Simulation summary

crystal & space group & system & functional & remark & result \\
\hline
β-ZrF4 (100) surface & - & reaction Zr* + 4 F* + 2 CH3COOH(g) → Zr vacancy + ZrF2(CH3COO)2(g) + 2 HF(g) at a top Zr atom (originally bonded to 6 F), cell area 1.54 nm² & RPBE//r2SCAN+rVV10 & r2SCAN+rVV10 missed its lab check on which materials etch & overall energy of reaction per atom etched 1.34 eV \\
nonpolar Pbcn phase of HfO2 with 12.5% of the cations replaced by Y, 6.25% by Ti and 3.12% of the O atoms removed for charge neutrality & - & fully relaxed, single Hf26Y4Ti2O62 SQS & r²SCAN & not checked against measurements & short lattice constant of the pseudocubic cell 4.997 Å; pseudocubic lattice parameter bpc, with apc ≤ bpc ≤ cpc 5.237 Å; maximum pseudocubic lattice parameter 5.704 Å \\
NH2/NH-terminated β-Si3N4(10-10) with 4.5 NH2 nm⁻² and 4.5 NH nm⁻² & - & F atom (bonded to W; one of 6 alike) of intact adsorbed WF6, adsorbed at a surface density of 0.76 × 10¹⁴ per cm² & r2SCAN ΔSCF on r2SCAN+rVV10 geometries & not checked against measurements; a bond of the surface opens & initial-state contribution to the F 1s core-level shift relative to F bonded to W in gas-phase WF6 -3.33 eV \\
wurtzite gallium mononitride & - & Tc-for-Ga substitution, charge +1, spin 1/2, about Cs symmetry, nucleus: N with 1 Tc at 1.92 Å and 3 Ga at 1.98 to 2.01 Å, 1.92 Å from the atom with the most spin & HSE06 & - & smallest-magnitude principal value of the ¹⁴N hyperfine tensor 3.17 MHz; intermediate-magnitude principal value of the ¹⁴N hyperfine tensor -3.93 MHz; principal ¹⁴N hyperfine coupling constant of largest magnitude -4.96 MHz; core-polarization contribution to the ¹⁴N isotropic hyperfine coupling constant -1.38 MHz \\
a-InGaZnO (In:Ga:Zn = 3:1:2) & - & O atom (bonded to 2 In and 2 Ga; 3.27 Å from the defect) at an O vacancy (charge +2; the missing O was bonded to 1 In, 2 Ga and 1 Zn; nearest metals Zn at 2.2 Å, Ga at 2.3 Å, Ga at 2.4 Å, In at 2.5 Å and Zn at 3.4 Å) & r²SCAN & not checked against measurements; a learned potential made the glass; without the cell's charged background, about 0.2 eV higher per unit of positive charge; with the core hole its sign may differ & initial-state chemical shift of the O 1s binding energy from its mean in the defect-free film 0.11 eV; initial-state ΔBE(O 1s) vs. the same atom without the defect 0.01 eV \\
bare Ir(111) surface & - & Ga atom (in C2H5Ga; bonded to C, and to 3 Ir of the surface) of reacted GaEt3 (split into C2H5Ga (on Ir) and 2 × C2H5 (on Ir)), adsorbed at a surface density of 0.98 × 10¹⁴ per cm² & PBEsol ΔSCF on r2SCAN+rVV10 geometries & not checked against measurements; other products may be lower & ΔBE(Ga 2p3/2) + Φ(adsorbate-free surface), relative to Ga coordinated to 3 C in gaseous GaEt3 -0.95 eV \\
a-InGaO (In:Ga = 3:1) & - & hydroxyl's O at interstitial H (charge -1; with two electrons trapped on metals) & r2SCAN ΔSCF & a learned potential made the glass; without the cell's charged background, about 0.2 eV higher per unit of positive charge; most sites may ionize in a larger cell; some sites aren't minima in HSE06; some sites include a lasting rearrangement of the glass; most sites are probably less stable than at charge +1 & mean O 1s binding-energy shift of the 4 sites coordinated by 1 In and 1 Ga, referenced to the mean for O in the defect-free film 0.72 eV \\
the aqueous oxidation of the Ge-Si bond of Ge(OH)F2-SiH3 (a cluster model of SiGe) by peracetic acid & - & 3 further explicit waters, etchant at 1 mol/L, multistep oxidation & ωB97M-V/SMD//B3LYP-D4 & this method missed its lab check; no saddle was found, so a constrained structure stands in for it & Gibbs energy of the first transition state relative to the separated reactants (Si-O forms, Ge-Si breaks and 2 H transfers, 25 °C) 32.0 kJ/mol \\
reaction Ru(dmbd)(CO)3* → Ru(CO)3* + dmbd* on Ru(10-15) precovered with 1.2 dmbd per nm² & - & 1.69 nm² cell, dmbd: 2,3-dimethylbutadiene & harmonic transition-state theory on optB88-vdW//rev-vdW-DF2 & the same calculation in rev-vdW-DF2 missed its lab check on clean surfaces' barriers; may be too fast, as any rise to the separated fragments isn't counted & log10 γ (reaction probability per gas-phase collision with the surface, no blocking by the layer, 300 °C) 0.0 \\
SiC & #186 & Si on C's site at the C core of the basal 90° Shockley partial, 4H polytype, Burgers vector 1/3⟨1-100⟩, line along ⟨11-20⟩, glide plane (0001), core structure: glide set, with the double-period reconstruction, one defect per 12.3 Å of line & r²SCAN & this method missed its lab check in Si & segregation energy to the dislocation with EF at VBM + 0.48 eV, sign chosen so that positive means attraction 3.10 eV; segregation energy to the dislocation with EF at VBM + 2.4 eV, sign chosen so that positive means attraction 3.06 eV \\
amorphous HfO2 with 6.7 OH per nm² & - & surface O atom (bonded to H and Hf, and to Ta of the adsorbate; 0.2 Å above the adsorbate-free surface's top heavy atom) beside the adsorbed product of the step O-H* + Ta(NtBu)(NEt2)3 → O-Ta(NtBu)(NEt2)2* + HNEt2, coverage 0.84 per nm² & r2SCAN ΔSCF on r2SCAN+rVV10 geometries & its lab check passed, but had no case like this; one small patch, and a learned potential made the glass; the product may have lower forms & O 1s BE (vs. E_vac of the adsorbate-free surface, one-point calibration to experiment) 536.42 eV; O 1s relative binding energy (substrate line set to zero) 2.07 eV; O 1s CLS in the initial-state approximation, relative to the substrate peak 1.13 eV; core-hole screening contribution to the O 1s BE shift relative to the substrate signal 0.94 eV \\
SiH3F adsorbed on the (010) surface of NiSi with mixed Ni/Si termination (lattice parameters b < a < c) & - & - & detailed balance with unit sticking on rev-vdW-DF2 & this method missed its lab check on binding energies & base-10 logarithm of the desorption rate constant in s⁻¹ at 200 °C 7.4; base-10 logarithm of the desorption rate constant in s⁻¹ at 300 °C 9.0; base-10 logarithm of the desorption rate constant in s⁻¹ at 400 °C 10.0 \\
TiN/o-HfO2/TiN stack in short circuit ((001)-oriented Pca2_1 film, Ti-terminated (111) electrodes) & - & 8 cation planes thick, rock-salt TiN strained to fit the film, abrupt single-domain model, polarization counted from cubic fluorite, with 1/2 O removed and 1/2 F added for each outermost cation at its top interface, polarized away from the top interface & r2SCAN+rVV10 & not checked against measurements & zero-field Pz of the mid-film structure (cubic fluorite reference) 53.9 μC/cm²; electric flux density D at mid-thickness of the film 53.8 μC/cm²; perpendicular strain ε⊥ at the centre of the film, measured from bulk with the same in-plane lattice -0.1 %; bulk ⟨Δz⟩ (mean out-of-plane polar cation–anion offset) 0.29 Å \\
Rh(CH2CHCH2)(CO)2* dissociation to Rh(CH2CHCH)(CO)2* + H* on NH/Rh(211) with 7.5 NH species/nm² & - & A = 1.07 nm² & optB88-vdW//rev-vdW-DF2 & the same calculation in rev-vdW-DF2 missed its lab check on clean surfaces' barriers; the layer rearranges into a higher form than its reference, and a lower one may exist & forward activation barrier from the adsorbed reactant 1.18 eV; apparent activation energy relative to the gas-phase reactant -0.98 eV \\
gaseous Si(OH)(OtBu)2 & - & name: bis(tert-butoxo)(hydroxo)silicon & binary-encounter-Bethe (BEB) theory on G0W0 levels//ωB97X-D3(BJ) & not checked against measurements & total electron impact ionisation cross-section at 8 eV 0.0428 Å²; total electron impact ionisation cross-section at 10 eV 0.282 Å²; total electron impact ionisation cross-section at 12 eV 0.861 Å²; total electron impact ionisation cross-section at 15 eV 3.56 Å²; total electron impact ionisation cross-section at 20 eV 10.5 Å²; total electron impact ionisation cross-section at 30 eV 20.8 Å² \\
wurtzite AlN & P63mc & Se on N's site, charge 0, spin 1/2, about Cs symmetry, nucleus: N with 4 Al at 1.88 to 1.89 Å, 1.89 Å from the atom with the most spin & PBEsol on HSE06 geometries & - & ¹⁴N isotropic hyperfine coupling constant 26.7 MHz; nitrogen-14 anisotropic hyperfine parameter (A∥ − a)/2 0.98 MHz; ¹⁴N NQCC -0.48 MHz; atomic spin population (Voronoi partitioning) 0.032 electrons \\